hcp Ir (space group P63/mmc), (10-10) surface, 14.3 Å film
functional: PBE
computed band gap: 0.00 eV
observed: bulk Ir (fcc, Fm-3m): band gap = 0 eV (a metal, no gap)